DFT results

| compound | space group | system | theory | result |
|---|---|---|---|---|
| FeO (ferrous oxide) | P4_2/mmc | - | r2SCAN+U | net spin moment 0.00 μB per atom |
| ordered Hg0.25Cd0.75S | P-43m | - | r2SCAN+rVV10 | net spin moment 0.00 μB per atom |
| Ga6S11 | P1 | ISPIN = 1 | r2SCAN+rVV10 | calculated density 3.40 g cm⁻³; cohesive energy per atom 3.75 eV/atom |
| P3N5 (triphosphorus pentanitride) | Pnnm | (021) slab | DFT (r2SCAN) | surface energy 0.96 J/m² |
| WMo4Fe | P4/mmm | - | DFT (r2SCAN) | calculated density 11.43 g cm⁻³; E_compound − E_competing phases 95 meV atom⁻¹; cohesive energy per atom 5.77 eV/atom; electronic density of states at the Fermi level N(EF) 0.44 per eV per atom |
| HfSi2N4 | Cmce | - | DFT (r2SCAN) | volume per atom 10.7 Å3/atom |
| Ti2RhCu2Ge2Si2 | P4/mmm | - | DFT (r2SCAN) | net spin moment 0.00 μB per atom |
| Ti2RuO7 | P2_1/c | - | r2SCAN+rVV10 | volume per atom 10.7 Å3/atom |
| V3Co3GaGe2 | P-62m | - | DFT (r2SCAN) | net spin moment 0.84 μB per atom |
| Mn2Au3Si | P6_3/mmc | - | DFT (r2SCAN) | net spin moment 0.00 μB per atom |
| Mg3Au2Al5 | C2/m | - | DFT (r2SCAN) | calculated density 5.43 g cm⁻³; E_compound − E_competing phases 113 meV atom⁻¹; cohesive energy per atom 3.21 eV/atom; electronic density of states at the Fermi level N(EF) 0.34 per eV per atom |
| Co2CuGe2 | Pmma | - | DFT (r2SCAN) | ΔHf -0.06 eV/atom |